Crystal; System; Method; Remark; Initial-state O 1s binding energy relative to the average for oxygen in the defect-free film [eV]; ΔEB(O 1s, initial state) with respect to the same site in the defect-free cell [eV]
amorphous form of InGaZnO₄; "O atom (bonded to 2 In and 2 Ga; 2.96 Å from the defect) at an O vacancy (charge 0; the missing O was bonded to 2 Ga and 1 Zn; nearest metals Ga at 1.6 Å, Zn at 1.6 Å, Ga at 1.7 Å, Zn at 3.1 Å and In at 3.3 Å)"; DFT-r2SCAN; "not checked against measurements; a learned potential made the glass; with the core hole its sign may differ"; 0.58; 0.05